PBEsol run on intermetallic NbV (space group #221) (remark: doubtful: the cell and its end members may not have kept one structure) finished: mixing energy relative to V and Nb in the Im3̄m structure = 57.58 meV per atom